Relaxed structures from a DFT study of the reaction N-GaMe2* + N2H4 → N-GaMe(NHNH2)* + CH4 (co-reactant's ligand exchange; following N-H* + GaMe3 → N-GaMe2* + CH4; the grafted Ga is bonded to one N and one NH2 of the surface) on GaN(10-10), with one NH2 on each top Ga and one H on each top N

They can include metastable forms, forms that only their symmetry keeps from distorting, and reference structures, such as a clean host or a free molecule. Many lattices were held, and may come from another functional. Learned potentials proposed many of the starting structures, and made any amorphous part.

A slab (2 C, 49 Ga, 45 H and 62 N atoms), relaxed in r2SCAN+rVV10 with the first 72 atoms held:
158
Lattice="10.8451 0 0 -4.9375 9.0948 0 0 0 30" pbc="T T F"
H 2.153 0.94 6
H 4.947 2.454 6.001
H 7.739 3.969 6
H -0.313 5.485 6.001
H 2.476 7.003 6
H 5.271 8.517 6.001
H 4.32 0.944 6.148
H 7.113 2.458 6.148
H -0.94 3.975 6.149
H 1.854 5.49 6.149
H 4.644 7.007 6.148
H -3.407 8.523 6.148
N 1.445 0.383 6.471
N 4.237 1.899 6.471
N 7.03 3.414 6.471
N -1.023 4.93 6.472
N 1.769 6.446 6.472
N 4.561 7.962 6.471
H 8.385 1.216 7.479
H 0.332 2.733 7.479
H 3.125 4.248 7.479
H 5.918 5.764 7.479
H -2.135 7.279 7.479
H 0.656 8.796 7.479
Ga 1.394 0.711 8.309
Ga 4.186 2.227 8.309
Ga 6.979 3.743 8.309
Ga -1.074 5.258 8.309
Ga 1.718 6.775 8.31
Ga 4.51 8.29 8.309
N 8.537 0.934 8.448
N 0.484 2.45 8.448
N 3.276 3.966 8.448
N 6.068 5.481 8.448
N -1.985 6.997 8.448
N 0.807 8.513 8.448
Ga 6.809 0.778 9.312
N 3.084 0.95 9.274
Ga -1.244 2.294 9.312
N 5.876 2.466 9.274
Ga 1.548 3.81 9.312
N 8.668 3.982 9.274
Ga 4.341 5.326 9.312
N 0.615 5.498 9.275
Ga -3.712 6.841 9.312
N 3.407 7.013 9.274
Ga -0.92 8.357 9.312
N 6.199 8.529 9.274
N 7.122 0.198 11.127
Ga 2.79 1.514 11.105
N -0.93 1.714 11.127
Ga 5.582 3.03 11.106
N 1.862 3.23 11.127
Ga 8.374 4.546 11.106
N 4.654 4.745 11.127
Ga 0.321 6.062 11.106
N -3.399 6.261 11.127
Ga 3.113 7.577 11.106
N -0.607 7.777 11.128
Ga 5.905 9.093 11.105
Ga 5.421 0.001 12.048
N 1.697 0.198 12.031
Ga 8.213 1.517 12.047
N 4.489 1.714 12.031
Ga 0.16 3.033 12.048
N 7.282 3.229 12.032
Ga 2.952 4.549 12.048
N -0.771 4.745 12.031
Ga 5.745 6.064 12.048
N 2.021 6.261 12.031
Ga -2.309 7.58 12.048
N 4.813 7.777 12.031
Ga 1.402 0.762 13.872
N 8.516 0.958 13.881
Ga 4.185 2.274 13.872
N 0.466 2.471 13.878
Ga 6.97 3.785 13.87
N 3.256 3.988 13.882
Ga -1.073 5.306 13.862
N 6.048 5.504 13.879
Ga 1.717 6.824 13.864
N -2 7.023 13.879
Ga 4.507 8.338 13.863
N 0.789 8.538 13.88
Ga 6.813 0.766 14.805
N 3.095 0.963 14.814
Ga -1.233 2.274 14.802
N 5.876 2.475 14.809
Ga 1.558 3.781 14.806
N 8.678 3.984 14.777
Ga 4.352 5.304 14.805
N 0.628 5.499 14.784
Ga -3.704 6.828 14.793
N 3.418 7.018 14.788
Ga -0.912 8.346 14.807
N -4.636 8.539 14.786
Ga 10.834 0.013 16.605
N 7.119 0.216 16.636
N -0.921 1.718 16.64
N 1.861 3.219 16.644
Ga 8.359 4.571 16.588
N 4.653 4.743 16.643
Ga 0.309 6.092 16.597
N -3.4 6.273 16.619
Ga 3.095 7.611 16.602
N -0.6 7.795 16.636
Ga 2.831 1.531 16.664
Ga 5.54 3.01 16.657
N 1.708 0.158 17.492
N 7.297 3.211 17.468
N -0.767 4.731 17.463
N 2.031 6.242 17.474
N 4.818 7.753 17.474
Ga 5.432 0.003 17.612
Ga 8.235 1.498 17.586
N 4.49 1.715 17.646
Ga 0.167 3.028 17.59
Ga 2.959 4.54 17.552
Ga 5.77 6.039 17.584
Ga -2.273 7.533 17.592
H 7.121 3.55 18.416
H -0.993 5.098 18.398
H 1.801 6.609 18.407
H 4.629 8.059 18.434
H 1.551 0.451 18.456
N -1.875 6.836 19.304
N 0.989 8.373 19.309
N 8.576 0.938 19.367
N 0.455 2.825 19.448
N 3.17 3.932 19.363
N 6.111 5.701 19.393
H 1.909 8.756 19.54
H 9.515 1.242 19.619
Ga 4.22 2.233 19.577
H 2.201 3.671 19.626
H 7.089 5.538 19.612
H -0.945 7.126 19.599
H 5.563 4.981 19.848
H 0.784 1.958 19.855
H 7.966 1.407 20.033
H -0.306 3.164 20.026
H 3.413 4.71 20.002
H -2.512 7.125 20.041
H 0.377 8.671 20.064
H 2.288 0.419 20.171
H 6.704 3.076 20.245
H 2.388 6.84 20.55
H 5.003 7.027 20.603
C 3.054 1.025 20.662
C 5.823 2.615 20.696
H 3.947 8.273 20.773
N 3.164 6.427 21.071
H 3.668 0.321 21.234
H 6.138 1.685 21.181
N 4.245 7.39 21.186
H 2.549 1.659 21.401
H 5.496 3.286 21.5
H 2.809 6.275 22.01

A slab (2 C, 49 Ga, 45 H and 62 N atoms), relaxed in r2SCAN+rVV10 with the first 72 atoms held:
158
Lattice="10.8451 0 0 -4.9375 9.0948 0 0 0 30" pbc="T T F"
H 2.153 0.94 6
H 4.947 2.454 6.001
H 7.739 3.969 6
H -0.313 5.485 6.001
H 2.476 7.003 6
H 5.271 8.517 6.001
H 4.32 0.944 6.148
H 7.113 2.458 6.148
H -0.94 3.975 6.149
H 1.854 5.49 6.149
H 4.644 7.007 6.148
H -3.407 8.523 6.148
N 1.445 0.383 6.471
N 4.237 1.899 6.471
N 7.03 3.414 6.471
N -1.023 4.93 6.472
N 1.769 6.446 6.472
N 4.561 7.962 6.471
H 8.385 1.216 7.479
H 0.332 2.733 7.479
H 3.125 4.248 7.479
H 5.918 5.764 7.479
H -2.135 7.279 7.479
H 0.656 8.796 7.479
Ga 1.394 0.711 8.309
Ga 4.186 2.227 8.309
Ga 6.979 3.743 8.309
Ga -1.074 5.258 8.309
Ga 1.718 6.775 8.31
Ga 4.51 8.29 8.309
N 8.537 0.934 8.448
N 0.484 2.45 8.448
N 3.276 3.966 8.448
N 6.068 5.481 8.448
N -1.985 6.997 8.448
N 0.807 8.513 8.448
Ga 6.809 0.778 9.312
N 3.084 0.95 9.274
Ga -1.244 2.294 9.312
N 5.876 2.466 9.274
Ga 1.548 3.81 9.312
N 8.668 3.982 9.274
Ga 4.341 5.326 9.312
N 0.615 5.498 9.275
Ga -3.712 6.841 9.312
N 3.407 7.013 9.274
Ga -0.92 8.357 9.312
N 6.199 8.529 9.274
N 7.122 0.198 11.127
Ga 2.79 1.514 11.105
N -0.93 1.714 11.127
Ga 5.582 3.03 11.106
N 1.862 3.23 11.127
Ga 8.374 4.546 11.106
N 4.654 4.745 11.127
Ga 0.321 6.062 11.106
N -3.399 6.261 11.127
Ga 3.113 7.577 11.106
N -0.607 7.777 11.128
Ga 5.905 9.093 11.105
Ga 5.421 0.001 12.048
N 1.697 0.198 12.031
Ga 8.213 1.517 12.047
N 4.489 1.714 12.031
Ga 0.16 3.033 12.048
N 7.282 3.229 12.032
Ga 2.952 4.549 12.048
N -0.771 4.745 12.031
Ga 5.745 6.064 12.048
N 2.021 6.261 12.031
Ga -2.309 7.58 12.048
N 4.813 7.777 12.031
Ga 1.402 0.763 13.868
N 8.514 0.955 13.882
Ga 4.188 2.275 13.874
N 0.464 2.47 13.876
Ga 6.971 3.784 13.871
N 3.256 3.986 13.881
Ga -1.073 5.308 13.863
N 6.048 5.501 13.877
Ga 1.718 6.824 13.863
N -2.003 7.021 13.879
Ga 4.509 8.337 13.864
N 0.788 8.536 13.88
Ga 6.812 0.762 14.809
N 3.097 0.964 14.808
Ga -1.236 2.275 14.799
N 5.881 2.473 14.817
Ga 1.555 3.78 14.802
N 8.678 3.986 14.78
Ga 4.356 5.298 14.805
N 0.63 5.501 14.784
Ga 7.138 6.822 14.797
N 3.421 7.015 14.787
Ga -0.915 8.345 14.804
N -4.632 8.538 14.78
Ga -0.006 0.018 16.596
N 7.11 0.205 16.642
N -0.924 1.72 16.634
N 1.851 3.214 16.639
Ga 8.356 4.569 16.593
N 4.657 4.731 16.641
Ga 0.309 6.099 16.596
N 7.427 6.261 16.622
Ga 3.102 7.606 16.602
N -0.614 7.791 16.632
Ga 2.831 1.531 16.655
Ga 5.554 3.005 16.67
N 1.713 0.166 17.483
N 7.313 3.205 17.496
Ga 2.958 4.526 17.535
N -0.767 4.746 17.461
N 2.037 6.237 17.475
N 4.83 7.757 17.47
Ga 8.241 1.476 17.589
N 4.49 1.71 17.645
Ga 0.152 3.032 17.587
Ga 5.748 6.039 17.603
Ga -2.294 7.525 17.593
Ga 0.478 9.084 17.613
H 1.555 0.46 18.446
H 7.172 3.557 18.446
H -0.955 5.134 18.397
H 1.885 6.593 18.425
H 4.624 8.16 18.393
N 8.607 0.758 19.306
N 3.15 3.907 19.35
N -1.972 6.829 19.319
N 0.827 8.335 19.342
N 6.102 5.524 19.379
N 0.396 2.833 19.456
H 0.101 7.637 19.522
Ga 4.173 2.192 19.57
H 2.185 3.654 19.636
H 5.664 4.647 19.636
H -2.771 6.237 19.572
H 7.756 0.348 19.686
H 0.412 1.894 19.84
H 3.442 4.701 19.93
H 8.921 1.46 19.97
H -0.31 3.346 19.976
H -1.916 7.539 20.043
H 5.78 6.191 20.079
H 0.705 9.028 20.078
H 2.152 0.477 20.191
H 6.747 2.735 20.205
H 4.358 8.054 20.545
C 2.974 1.023 20.66
C 5.797 2.513 20.692
H 2.255 7.121 20.658
N 3.087 6.583 20.925
H 3.578 0.281 21.196
H 5.96 1.626 21.316
N 4.157 7.459 21.349
H 2.525 1.673 21.42
H 5.587 3.336 21.386
H 2.845 6.011 21.728
H 3.816 8.108 22.06

A slab (2 C, 49 Ga, 45 H and 62 N atoms), relaxed in r2SCAN+rVV10 with the first 72 atoms held:
158
Lattice="10.8451 0 0 -4.9375 9.0948 0 0 0 30" pbc="T T F"
H 2.153 0.94 6
H 4.947 2.454 6.001
H 7.739 3.969 6
H -0.313 5.485 6.001
H 2.476 7.003 6
H 5.271 8.517 6.001
H 4.32 0.944 6.148
H 7.113 2.458 6.148
H -0.94 3.975 6.149
H 1.854 5.49 6.149
H 4.644 7.007 6.148
H -3.407 8.523 6.148
N 1.445 0.383 6.471
N 4.237 1.899 6.471
N 7.03 3.414 6.471
N -1.023 4.93 6.472
N 1.769 6.446 6.472
N 4.561 7.962 6.471
H 8.385 1.216 7.479
H 0.332 2.733 7.479
H 3.125 4.248 7.479
H 5.918 5.764 7.479
H -2.135 7.279 7.479
H 0.656 8.796 7.479
Ga 1.394 0.711 8.309
Ga 4.186 2.227 8.309
Ga 6.979 3.743 8.309
Ga -1.074 5.258 8.309
Ga 1.718 6.775 8.31
Ga 4.51 8.29 8.309
N 8.537 0.934 8.448
N 0.484 2.45 8.448
N 3.276 3.966 8.448
N 6.068 5.481 8.448
N -1.985 6.997 8.448
N 0.807 8.513 8.448
Ga 6.809 0.778 9.312
N 3.084 0.95 9.274
Ga -1.244 2.294 9.312
N 5.876 2.466 9.274
Ga 1.548 3.81 9.312
N 8.668 3.982 9.274
Ga 4.341 5.326 9.312
N 0.615 5.498 9.275
Ga -3.712 6.841 9.312
N 3.407 7.013 9.274
Ga -0.92 8.357 9.312
N 6.199 8.529 9.274
N 7.122 0.198 11.127
Ga 2.79 1.514 11.105
N -0.93 1.714 11.127
Ga 5.582 3.03 11.106
N 1.862 3.23 11.127
Ga 8.374 4.546 11.106
N 4.654 4.745 11.127
Ga 0.321 6.062 11.106
N -3.399 6.261 11.127
Ga 3.113 7.577 11.106
N -0.607 7.777 11.128
Ga 5.905 9.093 11.105
Ga 5.421 0.001 12.048
N 1.697 0.198 12.031
Ga 8.213 1.517 12.047
N 4.489 1.714 12.031
Ga 0.16 3.033 12.048
N 7.282 3.229 12.032
Ga 2.952 4.549 12.048
N -0.771 4.745 12.031
Ga 5.745 6.064 12.048
N 2.021 6.261 12.031
Ga -2.309 7.58 12.048
N 4.813 7.777 12.031
Ga 1.402 0.761 13.871
N 8.516 0.956 13.881
Ga 4.187 2.275 13.873
N 0.466 2.471 13.877
Ga 6.971 3.785 13.87
N 3.255 3.986 13.88
Ga -1.072 5.308 13.863
N 6.049 5.502 13.878
Ga 1.718 6.824 13.864
N -2.002 7.022 13.881
Ga 4.51 8.337 13.864
N 0.787 8.537 13.88
Ga 6.812 0.764 14.805
N 3.097 0.965 14.812
Ga -1.233 2.275 14.799
N 5.88 2.474 14.812
Ga 1.557 3.781 14.807
N 8.679 3.985 14.779
Ga 4.352 5.3 14.802
N 0.63 5.501 14.786
Ga 7.14 6.822 14.8
N 3.42 7.017 14.787
Ga -0.914 8.346 14.807
N -4.633 8.537 14.784
Ga -0.008 0.016 16.603
N 7.11 0.207 16.635
N -0.919 1.722 16.634
N 1.856 3.22 16.646
Ga -2.481 4.569 16.592
N 4.654 4.736 16.635
Ga 0.309 6.096 16.597
N 7.436 6.26 16.63
Ga 3.101 7.609 16.603
N -0.61 7.793 16.637
Ga 2.831 1.534 16.661
Ga 5.548 3.009 16.661
N 1.711 0.168 17.484
N 7.312 3.2 17.475
Ga 2.963 4.534 17.545
N -0.765 4.744 17.467
N 2.036 6.24 17.477
N 4.823 7.758 17.475
Ga 8.244 1.47 17.578
N 4.493 1.716 17.645
Ga 0.157 3.032 17.593
Ga 5.756 6.046 17.593
Ga -2.288 7.532 17.599
Ga 0.482 9.091 17.612
H 7.159 3.492 18.439
H -0.97 5.139 18.397
H 1.873 6.609 18.419
H 4.638 8.142 18.412
H 1.554 0.453 18.451
N 8.607 0.822 19.318
N -1.985 6.832 19.325
N 0.892 8.339 19.322
N 3.154 3.923 19.364
N 6 5.718 19.426
N 0.413 2.839 19.459
H 0.217 7.604 19.536
Ga 4.19 2.208 19.572
H 2.191 3.681 19.66
H 6.29 4.785 19.695
H -2.884 6.465 19.658
H 7.746 0.518 19.765
H 9.017 1.538 19.91
H 0.496 1.91 19.855
H 5.12 5.879 19.92
H -0.301 3.326 19.994
H 3.493 4.672 19.97
H -1.725 7.545 19.999
H 0.795 9.006 20.083
H 2.2 0.462 20.192
H 6.773 2.737 20.174
H 3.088 7.5 20.226
C 3.003 1.033 20.665
C 5.815 2.57 20.673
N 3.605 6.921 20.892
H 5.534 7.388 21.046
H 3.615 0.31 21.217
H 5.613 3.436 21.313
H 4.55 8.662 21.254
H 2.534 1.683 21.413
H 5.972 1.724 21.352
N 4.674 7.684 21.503
H 2.946 6.705 21.634

A slab (2 C, 49 Ga, 45 H and 62 N atoms), relaxed in r2SCAN+rVV10 with the first 72 atoms held:
158
Lattice="10.8451 0 0 -4.9375 9.0948 0 0 0 30" pbc="T T F"
H 2.153 0.94 6
H 4.947 2.454 6.001
H 7.739 3.969 6
H -0.313 5.485 6.001
H 2.476 7.002 6
H 5.27 8.517 6.001
H 4.32 0.944 6.148
H 7.113 2.458 6.148
H -0.94 3.975 6.149
H 1.854 5.49 6.149
H 4.644 7.007 6.148
H -3.407 8.523 6.148
N 1.445 0.383 6.471
N 4.237 1.899 6.471
N 7.03 3.414 6.471
N -1.023 4.93 6.472
N 1.769 6.446 6.472
N 4.561 7.962 6.471
H 8.385 1.216 7.479
H 0.332 2.733 7.479
H 3.125 4.248 7.479
H 5.918 5.764 7.479
H -2.136 7.279 7.479
H 0.656 8.796 7.479
Ga 1.394 0.711 8.309
Ga 4.186 2.227 8.309
Ga 6.978 3.742 8.309
Ga -1.074 5.258 8.31
Ga 1.718 6.775 8.31
Ga 4.51 8.29 8.309
N 8.537 0.934 8.448
N 0.484 2.45 8.448
N 3.276 3.966 8.448
N 6.068 5.481 8.448
N -1.985 6.997 8.448
N 0.807 8.513 8.448
Ga 6.809 0.778 9.312
N 3.084 0.95 9.274
Ga -1.244 2.294 9.312
N 5.876 2.466 9.274
Ga 1.548 3.81 9.312
N 8.668 3.982 9.274
Ga 4.341 5.326 9.312
N 0.615 5.498 9.275
Ga -3.712 6.842 9.312
N 3.407 7.013 9.274
Ga -0.92 8.357 9.312
N 6.199 8.529 9.274
N 7.122 0.198 11.128
Ga 2.79 1.514 11.105
N -0.93 1.714 11.127
Ga 5.582 3.03 11.106
N 1.862 3.23 11.127
Ga 8.374 4.546 11.106
N 4.654 4.746 11.127
Ga 0.321 6.062 11.106
N -3.399 6.261 11.127
Ga 3.113 7.577 11.106
N -0.607 7.777 11.128
Ga 5.905 9.093 11.105
Ga 5.421 0.001 12.048
N 1.697 0.198 12.031
Ga 8.213 1.517 12.047
N 4.49 1.714 12.031
Ga 0.16 3.033 12.048
N 7.282 3.229 12.032
Ga 2.952 4.549 12.048
N -0.771 4.745 12.031
Ga 5.744 6.064 12.048
N 2.021 6.261 12.031
Ga -2.309 7.58 12.048
N 4.813 7.777 12.031
Ga 1.401 0.762 13.868
N 8.514 0.956 13.88
Ga 4.188 2.276 13.873
N 0.465 2.472 13.877
Ga 6.971 3.785 13.873
N 3.258 3.988 13.88
Ga -1.075 5.306 13.865
N 6.048 5.501 13.879
Ga 1.715 6.823 13.865
N -2.006 7.019 13.881
Ga 4.507 8.336 13.863
N 0.787 8.537 13.881
Ga 6.812 0.765 14.809
N 3.096 0.963 14.805
Ga -1.237 2.277 14.797
N 5.879 2.476 14.818
Ga 1.557 3.786 14.799
N 8.675 3.988 14.788
Ga 4.354 5.3 14.808
N 0.624 5.502 14.79
Ga 7.138 6.818 14.802
N 3.416 7.014 14.784
Ga -0.915 8.343 14.802
N -4.632 8.533 14.776
Ga 10.826 0.021 16.588
N 7.107 0.209 16.638
Ga 2.826 1.539 16.646
N -0.924 1.727 16.625
N 1.865 3.227 16.634
Ga 8.359 4.556 16.608
N 4.659 4.736 16.645
Ga 0.306 6.094 16.608
N 7.431 6.251 16.642
Ga 3.092 7.606 16.601
N -0.623 7.786 16.632
Ga 5.551 3.006 16.671
N 1.7 0.18 17.471
N 7.307 3.192 17.503
Ga 2.953 4.539 17.544
N -0.768 4.735 17.481
N 2.03 6.239 17.483
N 4.819 7.762 17.455
Ga 8.25 1.458 17.598
N 4.484 1.704 17.633
Ga 0.172 3.02 17.588
Ga 5.735 6.059 17.595
Ga -2.306 7.551 17.575
Ga 0.481 9.079 17.608
H 1.514 0.463 18.433
H -0.933 5.052 18.441
H 1.832 6.652 18.41
H 4.594 8.179 18.376
H 7.19 3.501 18.469
N 8.759 0.753 19.266
N 0.841 8.269 19.284
N 0.327 2.623 19.42
N 3.348 3.997 19.361
N -2.031 7.029 19.378
Ga 4.197 2.17 19.548
N 5.752 5.667 19.452
H -2.698 6.293 19.603
H 0.004 7.786 19.611
H 9.536 1.284 19.665
H 1.199 2.199 19.71
H 4.067 4.672 19.683
H 6.489 5.053 19.788
H 8.051 0.584 19.968
H 0.198 3.461 19.994
H 2.524 4.08 19.952
H 5.83 6.524 19.994
H -2.241 7.792 20.014
H 1.125 8.903 20.023
H 6.789 2.489 20.115
H 2.082 0.591 20.308
H 8.987 3.179 20.472
C 5.838 2.45 20.648
C 2.987 1.066 20.696
N -2.113 4.142 20.685
H -1.013 5.8 20.723
N -0.905 4.836 21.043
H 3.608 0.278 21.134
H 5.72 3.383 21.211
H 5.912 1.639 21.382
H 2.666 1.711 21.524
H 8.072 4.111 21.459
H -0.747 4.821 22.046

A slab (2 C, 49 Ga, 41 H and 60 N atoms), relaxed in r2SCAN+rVV10 with the first 72 atoms held:
152
Lattice="10.8451 0 0 -4.9375 9.0948 0 0 0 30" pbc="T T F"
H 2.153 0.94 6
H 4.947 2.454 6.001
H 7.739 3.969 6
H -0.313 5.485 6.001
H 2.476 7.002 6
H 5.27 8.517 6.001
H 4.32 0.944 6.148
H 7.113 2.458 6.148
H -0.94 3.975 6.149
H 1.854 5.49 6.149
H 4.644 7.007 6.148
H -3.407 8.523 6.148
N 1.445 0.383 6.471
N 4.237 1.899 6.471
N 7.03 3.414 6.471
N -1.023 4.93 6.472
N 1.769 6.446 6.472
N 4.561 7.962 6.471
H 8.385 1.216 7.479
H 0.332 2.733 7.479
H 3.125 4.248 7.479
H 5.918 5.764 7.479
H -2.136 7.279 7.479
H 0.656 8.796 7.479
Ga 1.394 0.711 8.309
Ga 4.186 2.227 8.309
Ga 6.978 3.742 8.309
Ga -1.074 5.258 8.31
Ga 1.718 6.775 8.31
Ga 4.51 8.29 8.309
N 8.537 0.934 8.448
N 0.484 2.45 8.448
N 3.276 3.966 8.448
N 6.068 5.481 8.448
N -1.985 6.997 8.448
N 0.807 8.513 8.448
Ga 6.809 0.778 9.312
N 3.084 0.95 9.274
Ga -1.244 2.294 9.312
N 5.876 2.466 9.274
Ga 1.548 3.81 9.312
N 8.668 3.982 9.274
Ga 4.341 5.326 9.312
N 0.615 5.498 9.275
Ga -3.712 6.842 9.312
N 3.407 7.013 9.274
Ga -0.92 8.357 9.312
N 6.199 8.529 9.274
N 7.122 0.198 11.128
Ga 2.79 1.514 11.105
N -0.93 1.714 11.127
Ga 5.582 3.03 11.106
N 1.862 3.23 11.127
Ga 8.374 4.546 11.106
N 4.654 4.746 11.127
Ga 0.321 6.062 11.106
N -3.399 6.261 11.127
Ga 3.113 7.577 11.106
N -0.607 7.777 11.128
Ga 5.905 9.093 11.105
Ga 5.421 0.001 12.048
N 1.697 0.198 12.031
Ga 8.213 1.517 12.047
N 4.49 1.714 12.031
Ga 0.16 3.033 12.048
N 7.282 3.229 12.032
Ga 2.952 4.549 12.048
N -0.771 4.745 12.031
Ga 5.744 6.064 12.048
N 2.021 6.261 12.031
Ga -2.309 7.58 12.048
N 4.813 7.777 12.031
Ga 1.401 0.762 13.869
N 8.516 0.957 13.881
Ga 4.186 2.275 13.872
N 0.465 2.472 13.877
Ga 6.971 3.785 13.871
N 3.256 3.987 13.882
Ga -1.075 5.306 13.864
N 6.048 5.502 13.879
Ga 1.716 6.823 13.864
N -2.006 7.019 13.882
Ga 4.509 8.337 13.863
N 0.786 8.537 13.88
Ga 6.812 0.764 14.807
N 3.095 0.964 14.81
Ga -1.235 2.276 14.803
N 5.879 2.475 14.811
Ga 1.556 3.782 14.803
N 8.675 3.987 14.786
Ga 4.354 5.3 14.806
N 0.626 5.5 14.786
Ga 7.137 6.821 14.803
N 3.418 7.014 14.782
Ga -0.917 8.345 14.803
N -4.631 8.536 14.78
Ga 10.83 0.025 16.595
N 7.107 0.209 16.634
N -0.918 1.733 16.633
N 1.862 3.222 16.643
Ga 8.357 4.56 16.601
N 4.66 4.734 16.644
Ga 0.306 6.097 16.599
N 7.425 6.253 16.641
Ga 3.094 7.608 16.598
N -0.624 7.788 16.633
Ga 2.828 1.532 16.657
Ga 5.552 3.004 16.66
N 1.704 0.172 17.486
N 7.308 3.192 17.493
Ga 2.954 4.539 17.539
N -0.771 4.744 17.473
N 2.031 6.238 17.475
N 4.819 7.766 17.457
Ga 8.252 1.454 17.601
N 4.492 1.707 17.633
Ga 0.168 3.038 17.598
Ga 5.73 6.062 17.593
Ga -2.303 7.54 17.586
Ga 0.483 9.079 17.607
H 1.516 0.459 18.447
H -0.951 5.13 18.409
H 1.844 6.652 18.403
H 4.593 8.184 18.379
H 7.153 3.487 18.457
N 8.739 0.747 19.27
N -1.994 6.869 19.332
N 0.863 8.266 19.277
N 0.289 2.677 19.441
N 3.335 4.001 19.359
Ga 4.223 2.189 19.549
N 5.722 5.694 19.452
H -2.806 6.324 19.617
H 0.084 7.691 19.594
H 9.44 1.34 19.716
H 4.017 4.701 19.699
H 1.135 2.27 19.818
H 6.305 4.964 19.845
H 7.996 0.55 19.927
H 2.496 4.049 19.931
H 0.029 3.457 20.036
H 5.847 6.524 20.023
H -1.909 7.598 20.035
H 1.091 8.895 20.039
H 2.146 0.551 20.248
H 6.826 2.628 20.153
C 5.86 2.503 20.649
C 3.015 1.06 20.671
H 3.643 0.289 21.13
H 5.981 1.656 21.336
H 5.686 3.381 21.281
H 2.648 1.685 21.495

A slab (1 C, 49 Ga, 41 H and 62 N atoms), relaxed in r2SCAN+rVV10 with the first 72 atoms held:
153
Lattice="10.8451 0 0 -4.9375 9.0948 0 0 0 30" pbc="T T F"
H 2.153 0.94 6
H 4.947 2.454 6.001
H 7.739 3.969 6
H -0.313 5.485 6.001
H 2.476 7.003 6
H 5.271 8.517 6.001
H 4.32 0.944 6.148
H 7.113 2.458 6.148
H -0.94 3.975 6.149
H 1.854 5.49 6.149
H 4.644 7.007 6.148
H -3.407 8.523 6.148
N 1.445 0.383 6.471
N 4.237 1.899 6.471
N 7.03 3.414 6.471
N -1.023 4.93 6.472
N 1.769 6.446 6.472
N 4.561 7.962 6.471
H 8.385 1.216 7.479
H 0.332 2.733 7.479
H 3.125 4.248 7.479
H 5.918 5.764 7.479
H -2.135 7.279 7.479
H 0.656 8.796 7.479
Ga 1.394 0.711 8.309
Ga 4.186 2.227 8.309
Ga 6.979 3.743 8.309
Ga -1.074 5.258 8.309
Ga 1.718 6.775 8.31
Ga 4.51 8.29 8.309
N 8.537 0.934 8.448
N 0.484 2.45 8.448
N 3.276 3.966 8.448
N 6.068 5.481 8.448
N -1.985 6.997 8.448
N 0.807 8.513 8.448
Ga 6.809 0.778 9.312
N 3.084 0.95 9.274
Ga -1.244 2.294 9.312
N 5.876 2.466 9.274
Ga 1.548 3.81 9.312
N 8.668 3.982 9.274
Ga 4.341 5.326 9.312
N 0.615 5.498 9.275
Ga -3.712 6.841 9.312
N 3.407 7.013 9.274
Ga -0.92 8.357 9.312
N 6.199 8.529 9.274
N 7.122 0.198 11.127
Ga 2.79 1.514 11.105
N -0.93 1.714 11.127
Ga 5.582 3.03 11.106
N 1.862 3.23 11.127
Ga 8.374 4.546 11.106
N 4.654 4.745 11.127
Ga 0.321 6.062 11.106
N -3.399 6.261 11.127
Ga 3.113 7.577 11.106
N -0.607 7.777 11.128
Ga 5.905 9.093 11.105
Ga 5.421 0.001 12.048
N 1.697 0.198 12.031
Ga 8.213 1.517 12.047
N 4.489 1.714 12.031
Ga 0.16 3.033 12.048
N 7.282 3.229 12.032
Ga 2.952 4.549 12.048
N -0.771 4.745 12.031
Ga 5.745 6.064 12.048
N 2.021 6.261 12.031
Ga -2.309 7.58 12.048
N 4.813 7.777 12.031
Ga 1.399 0.76 13.867
N 8.519 0.957 13.881
Ga 4.186 2.275 13.87
N 0.464 2.47 13.88
Ga 6.975 3.785 13.871
N 3.255 3.986 13.881
Ga -1.075 5.303 13.866
N 6.05 5.502 13.877
Ga 1.717 6.822 13.863
N -2.004 7.018 13.878
Ga 4.51 8.337 13.863
N 0.789 8.535 13.878
Ga 6.813 0.765 14.8
N 3.095 0.959 14.8
Ga -1.236 2.276 14.807
N 5.88 2.474 14.804
Ga 1.557 3.78 14.806
N 8.677 3.986 14.791
Ga 4.357 5.297 14.803
N 0.63 5.498 14.785
Ga 7.142 6.819 14.803
N 3.422 7.013 14.782
Ga -0.914 8.34 14.802
N -4.632 8.536 14.785
Ga -0.002 0.024 16.598
N 7.115 0.207 16.627
Ga 2.828 1.527 16.639
N -0.921 1.722 16.647
N 1.862 3.218 16.647
Ga 8.356 4.562 16.613
N 4.662 4.735 16.639
Ga 0.308 6.085 16.599
N 7.432 6.259 16.631
Ga 3.093 7.606 16.592
N -0.612 7.78 16.628
Ga 5.561 3.007 16.655
N 1.716 0.165 17.486
N 7.305 3.199 17.49
Ga 2.967 4.538 17.542
N -0.764 4.737 17.477
N 2.039 6.237 17.475
N 4.821 7.766 17.463
Ga 8.232 1.475 17.591
N 4.495 1.693 17.602
Ga 0.167 3.032 17.6
Ga 5.75 6.047 17.6
Ga -2.284 7.522 17.6
Ga 0.49 9.069 17.595
H -0.952 5.13 18.411
H 1.857 6.633 18.408
H 4.634 8.11 18.408
H 1.557 0.454 18.451
H 7.107 3.447 18.469
N -1.97 6.838 19.328
N 0.914 8.311 19.288
N 8.39 0.983 19.405
N 3.202 3.92 19.357
N 6.03 5.707 19.419
Ga 4.209 2.191 19.491
N 0.441 2.833 19.463
H 8.04 0.059 19.637
H -2.84 6.374 19.619
H 0.174 7.684 19.599
H 2.255 3.756 19.73
H 5.951 4.721 19.688
H 9.298 1.125 19.83
H 0.718 1.938 19.852
H -0.352 3.16 20.008
H 3.69 4.586 19.953
H -1.794 7.555 20.026
H 1.045 8.994 20.029
H 6.69 2.159 20.142
H 5.472 6.263 20.058
N 5.884 2.791 20.175
H 2.336 0.477 20.301
C 3.164 1.048 20.73
H 3.82 0.325 21.226
H 2.748 1.701 21.504
N 5.665 3.293 21.52
H 6.432 3.922 21.75
H 5.705 2.531 22.196
